Calculated properties

Q³ α-cristobalite SiO₂(101) surface (4.9 SiOH nm⁻²), band of the O-H stretch of weakly hydrogen-bonded OH bonded to Si (the higher in wavenumber of 2 such; 2 modes per cell) at the reacting site before the step O-H* + Hf(MeCp)2Me(OMe) → O-Hf(MeCp)2(OMe)* + CH4, simulation cell of 1.6 nm² | PBEsol | average length of the stretching bonds: 0.979 Å
bare (1̄11) surface of monoclinic HfO₂, band of the C-H stretch of CH3 bonded to Si (one mode per cell) at the reacting site after the step SiMe2(NMe2)2 → SiMe2(NMe2)* + NMe2*, simulation cell of 1.3 nm² | r2SCAN+rVV10 (remark: the product may have lower forms) | average length of the stretching bonds: 1.095 Å | bond-projected interatomic force constant in Cartesian coordinates: 29.8 eV/Å²
Si₃N₄(0001) (β phase, clean surface), band of the antisymmetric Si-N stretch of N bonded to three Si (mixed with the skeletal bend at Si bonded to three C and N; the higher in wavenumber of 2 such; one mode per cell) at the reacting site after the step SiMe3(NMe2) → SiMe3* + NMe2*, simulation cell of 1.5 nm² | rev-vdW-DF2 (remark: the product may have lower forms) | average length of the stretching bonds: 1.758 Å
clean Mo(110), band of the antisymmetric C-H stretch of CH3 bonded to O (2 modes per cell) at the reacting site before the step OMe* → H2C=O* + H* (earlier: OMe is adsorbed alone), simulation cell of 1.1 nm² | PBEsol | average length of the stretching bonds: 1.103 Å